Task: estimate the r2SCAN + Boltzmann transport with a constant relaxation time result for SrCu2Ge2 (I4/mmm, tetragonal) (after r2SCAN structural relaxation) (remark: this method missed its lab check on Hall coefficients for a constant mean free path).
Answer: 295 K ordinary Hall coeff. (low field, B along a, − for electrons, + for holes) 1.48 ×10⁻¹⁰ m³/C, ordinary weak-field Hall coefficient at 295 K with the field along the c axis (negative for electron-like carriers) -0.259 ×10⁻¹⁰ m³/C and direction-averaged ordinary low-field Hall coefficient RH at 295 K (negative for electrons) 0.901 ×10⁻¹⁰ m³/C

Q: What does PBEsol + Boltzmann transport with a constant mean free path give for NiPdGe (P4/nmm, tetragonal) (after r2SCAN structural relaxation) (remark: the same calculation in r2SCAN missed its lab check; the mean Hall coefficient's sign depends on the scattering that is assumed)?
A: The 295 K ordinary Hall coeff. (low field, B along a, − for electrons, + for holes) is -7.46 ×10⁻¹⁰ m³/C, the ordinary weak-field Hall coefficient at 295 K with the field along the c axis (negative for electron-like carriers) is -2.90 ×10⁻¹⁰ m³/C and the direction-averaged ordinary low-field Hall coefficient RH at 295 K (negative for electrons) is -5.94 ×10⁻¹⁰ m³/C.

Q: What does PBEsol + Boltzmann transport with a constant mean free path give for RbAu4In2 (I4/mcm, tetragonal) (after r2SCAN structural relaxation) (remark: the same calculation in r2SCAN missed its lab check; the mean Hall coefficient's sign depends on the scattering that is assumed; so anisotropic that a polycrystal's value can lie far from the mean)?
A: The 295 K ordinary Hall coeff. (low field, B along a, − for electrons, + for holes) is -5.65 ×10⁻¹⁰ m³/C, the ordinary weak-field Hall coefficient at 295 K with the field along the c axis (negative for electron-like carriers) is -2.92 ×10⁻¹⁰ m³/C and the direction-averaged ordinary low-field Hall coefficient RH at 295 K (negative for electrons) is -4.74 ×10⁻¹⁰ m³/C.

Q: What does PBEsol + Boltzmann transport with a constant relaxation time give for C15 NaAu2 (after r2SCAN structural relaxation) (remark: the same calculation in r2SCAN missed its lab check on Hall coefficients for a constant mean free path)?
A: The ordinary Hall coefficient R0 in the weak-field limit at 295 K (negative for electron-like carriers) is -0.856 ×10⁻¹⁰ m³/C.

Task: estimate the HSE06 + Boltzmann transport with a constant relaxation time result for alpha-tungsten monoboride (I41/amd, tetragonal) (after r2SCAN structural relaxation) (remark: the same calculation in r2SCAN missed its lab check on Hall coefficients for a constant mean free path).
Answer: 295 K ordinary Hall coeff. (low field, B along a, − for electrons, + for holes) -1.11 ×10⁻¹⁰ m³/C, ordinary weak-field Hall coefficient at 295 K with the field along the c axis (negative for electron-like carriers) -0.354 ×10⁻¹⁰ m³/C and direction-averaged ordinary low-field Hall coefficient RH at 295 K (negative for electrons) -0.858 ×10⁻¹⁰ m³/C

Q: What does HSE06 + Boltzmann transport with a constant mean free path give for monoclinic TaNi3 (structure optimized with r2SCAN, axes chosen so that c > b > a) (remark: the same calculation in r2SCAN missed its lab check; the mean Hall coefficient's sign depends on the scattering that is assumed; so anisotropic that a polycrystal's value can lie far from the mean)?
A: The direction-averaged ordinary low-field Hall coefficient RH at 295 K (negative for electrons) is 0.309 ×10⁻¹⁰ m³/C.

Q: What does r2SCAN + Boltzmann transport with electron-phonon scattering give for ZrAu3 (Pmmn, orthorhombic) (lattice constants a < c < b) (remark: this method missed its lab check on Hall coefficients for a constant mean free path; so anisotropic that a polycrystal's value can lie far from the mean)?
A: The 295 K ordinary Hall coeff. (low field, B along a, − for electrons, + for holes) is -2.36 ×10⁻¹⁰ m³/C, the normal Hall coefficient at 295 K (low field along b, negative for n-type conduction) is -1.15 ×10⁻¹⁰ m³/C, the ordinary weak-field Hall coefficient at 295 K with the field along the c axis (negative for electron-like carriers) is -1.42 ×10⁻¹⁰ m³/C, the direction-averaged ordinary low-field Hall coefficient RH at 295 K (negative for electrons) is -1.64 ×10⁻¹⁰ m³/C and the phonon-limited Hall mobility at 295 K from direction-averaged transport coefficients is 5.7 cm2/V·s.

Task: estimate the LAK + Boltzmann transport with a constant mean free path result for anti-post-perovskite V3PN (r2SCAN-optimized geometry with lattice parameters a < c < b) (remark: the same calculation in r2SCAN missed its lab check).
Answer: 295 K ordinary Hall coeff. (low field, B along a, − for electrons, + for holes) -0.413 ×10⁻¹⁰ m³/C, normal Hall coefficient at 295 K (low field along b, negative for n-type conduction) -2.18 ×10⁻¹⁰ m³/C, ordinary weak-field Hall coefficient at 295 K with the field along the c axis (negative for electron-like carriers) -3.10 ×10⁻¹⁰ m³/C and direction-averaged ordinary low-field Hall coefficient RH at 295 K (negative for electrons) -1.90 ×10⁻¹⁰ m³/C

Q: What does LAK + Boltzmann transport with a constant mean free path give for LiCu2P2 (I4/mmm) (r2SCAN structure) (remark: the same calculation in r2SCAN missed its lab check)?
A: The 295 K ordinary Hall coeff. (low field, B along a, − for electrons, + for holes) is 2.69 ×10⁻¹⁰ m³/C, the ordinary weak-field Hall coefficient at 295 K with the field along the c axis (negative for electron-like carriers) is 1.60 ×10⁻¹⁰ m³/C and the direction-averaged ordinary low-field Hall coefficient RH at 295 K (negative for electrons) is 2.33 ×10⁻¹⁰ m³/C.

Q: What does r2SCAN with spin–orbit coupling + Boltzmann transport with a constant mean free path give for PdBi2 (I4/mmm, tetragonal) (after r2SCAN structural relaxation) (remark: the same calculation in r2SCAN missed its lab check; without dispersion, so weakly bound layers or chains may lie too far apart; the lattice has imaginary phonons at 295 K in one or more functionals)?
A: The 295 K ordinary Hall coeff. (low field, B along a, − for electrons, + for holes) is -5.86 ×10⁻¹⁰ m³/C, the ordinary weak-field Hall coefficient at 295 K with the field along the c axis (negative for electron-like carriers) is -4.44 ×10⁻¹⁰ m³/C and the direction-averaged ordinary low-field Hall coefficient RH at 295 K (negative for electrons) is -5.39 ×10⁻¹⁰ m³/C.

Task: estimate the r2SCAN + Boltzmann transport with electron-phonon scattering result for ScNiC2 (P4/nmm, tetragonal) (remark: this method missed its lab check on Hall coefficients for a constant mean free path; the phonons aren't converged).
Answer: 295 K ordinary Hall coeff. (low field, B along a, − for electrons, + for holes) -0.432 ×10⁻¹⁰ m³/C, ordinary weak-field Hall coefficient at 295 K with the field along the c axis (negative for electron-like carriers) -2.15 ×10⁻¹⁰ m³/C, direction-averaged ordinary low-field Hall coefficient RH at 295 K (negative for electrons) -1.00 ×10⁻¹⁰ m³/C and phonon-limited Hall mobility at 295 K from direction-averaged transport coefficients 3.1 cm2/V·s

Task: estimate the PBEsol + Boltzmann transport with a constant mean free path result for Mg3Ru2 (P4132, cubic) (after r2SCAN structural relaxation) (remark: the same calculation in r2SCAN missed its lab check; the mean Hall coefficient's sign depends on the scattering that is assumed).
Answer: ordinary Hall coefficient R0 in the weak-field limit at 295 K (negative for electron-like carriers) 2.79 ×10⁻¹⁰ m³/C

Q: What does r2SCAN with spin–orbit coupling + Boltzmann transport with a constant mean free path give for WP2 (Cmc21) (r2SCAN structure, axes a < c < b) (remark: the same calculation in r2SCAN missed its lab check; a component's sign depends on the scattering that is assumed; so anisotropic that a polycrystal's value can lie far from the mean)?
A: The 295 K ordinary Hall coeff. (low field, B along a, − for electrons, + for holes) is -5.53 ×10⁻¹⁰ m³/C, the normal Hall coefficient at 295 K (low field along b, negative for n-type conduction) is 4.26 ×10⁻¹⁰ m³/C, the ordinary weak-field Hall coefficient at 295 K with the field along the c axis (negative for electron-like carriers) is -18.0 ×10⁻¹⁰ m³/C and the direction-averaged ordinary low-field Hall coefficient RH at 295 K (negative for electrons) is -6.43 ×10⁻¹⁰ m³/C.

Q: What does HSE06 + Boltzmann transport with a constant relaxation time give for Ba3Ge5 (Cmcm, orthorhombic) (structure optimized with r2SCAN, axes chosen so that c > a > b) (remark: the same calculation in r2SCAN missed its lab check on Hall coefficients for a constant mean free path; a component's sign depends on the scattering that is assumed)?
A: The 295 K ordinary Hall coeff. (low field, B along a, − for electrons, + for holes) is 10.1 ×10⁻¹⁰ m³/C, the normal Hall coefficient at 295 K (low field along b, negative for n-type conduction) is 8.60 ×10⁻¹⁰ m³/C, the ordinary weak-field Hall coefficient at 295 K with the field along the c axis (negative for electron-like carriers) is 0.263 ×10⁻¹⁰ m³/C and the direction-averaged ordinary low-field Hall coefficient RH at 295 K (negative for electrons) is 6.31 ×10⁻¹⁰ m³/C.

Q: What does r2SCAN + Boltzmann transport with a constant mean free path give for arsenopyrite-type cobalt diantimonide (structure optimized with r2SCAN, axes chosen so that c > a > b) (remark: this method missed its lab check; a component's sign depends on the scattering that is assumed)?
A: The direction-averaged ordinary low-field Hall coefficient RH at 295 K (negative for electrons) is 49.5 ×10⁻¹⁰ m³/C.

Task: estimate the r2SCAN + Boltzmann transport with a constant mean free path result for HfCuSi (Pnma) (r2SCAN structure, axes b < a < c) (remark: this method missed its lab check).
Answer: 295 K ordinary Hall coeff. (low field, B along a, − for electrons, + for holes) 2.93 ×10⁻¹⁰ m³/C, normal Hall coefficient at 295 K (low field along b, negative for n-type conduction) 3.69 ×10⁻¹⁰ m³/C, ordinary weak-field Hall coefficient at 295 K with the field along the c axis (negative for electron-like carriers) 1.41 ×10⁻¹⁰ m³/C and direction-averaged ordinary low-field Hall coefficient RH at 295 K (negative for electrons) 2.68 ×10⁻¹⁰ m³/C